Simulation summary

## MnFe<sub>3</sub>Al<sub>4</sub> (P4/mmm), no spin
r2SCAN results
ρ: 5.90 g/cc
cohesive energy E<sub>c</sub>: 3.96 eV/atom
total DOS at the Fermi energy: 1.428 per eV per atom

## ordered Ga<sub>0.5</sub>Al<sub>1.5</sub>O<sub>3</sub> (R3)
r2SCAN+U results
ρ: 4.67 g/cc
decomposition energy (negative if stable): 10 meV/atom

## Te<sub>2</sub>O<sub>5</sub> (P2<sub>1</sub>)
r2SCAN results
ρ: 5.58 g/cc
decomposition energy (negative if stable): -7 meV/atom
cohesive energy E<sub>c</sub>: 3.68 eV/atom
lab value: density 5.69 g/cm³

## CsTlMnCl<sub>4</sub> (P4/nmm)
r2SCAN+U+rVV10 results
ρ: 4.30 g/cc
decomposition energy (negative if stable): 30 meV/atom

## HfMoN2 (Pnma)
r2SCAN results
ρ: 11.59 g/cc
decomposition energy (negative if stable): 15 meV/atom
cohesive energy E<sub>c</sub>: 6.65 eV/atom
total DOS at the Fermi energy: 0.25 per eV per atom

## LiAlTe<sub>2</sub> (I-42d)
r2SCAN results
ρ: 3.98 g/cc
decomposition energy (negative if stable): -57 meV/atom
cohesive energy E<sub>c</sub>: 3.28 eV/atom

## SrMgAg2 (Pna21)
r2SCAN results
ρ: 5.49 g/cc
decomposition energy (negative if stable): 23 meV/atom
cohesive energy E<sub>c</sub>: 2.54 eV/atom
total DOS at the Fermi energy: 0.49 per eV per atom

## Rh<sub>2</sub>Pt<sub>5</sub> (C2/m)
r2SCAN results
ρ: 18.73 g/cc
decomposition energy (negative if stable): 4 meV/atom
cohesive energy E<sub>c</sub>: 5.63 eV/atom
total DOS at the Fermi energy: 1.24 per eV per atom

## Zn3CoFe8O16 (P-4m2)
r2SCAN results
ρ: 5.34 g/cc
decomposition energy (negative if stable): 30 meV/atom
cohesive energy E<sub>c</sub>: 4.88 eV/atom

## BaZnOS (Cmcm)
r2SCAN results
ρ: 5.33 g/cc
decomposition energy (negative if stable): -22 meV/atom
cohesive energy E<sub>c</sub>: 4.38 eV/atom

## ScAg5 (P-62m)
r2SCAN results
ρ: 9.06 g/cc
decomposition energy (negative if stable): 56 meV/atom
cohesive energy E<sub>c</sub>: 3.16 eV/atom
total DOS at the Fermi energy: 0.56 per eV per atom

## NdW6S8 (R-3)
r2SCAN+rVV10 results
ρ: 9.10 g/cc
decomposition energy (negative if stable): 138 meV/atom
total DOS at the Fermi energy: 0.33 per eV per atom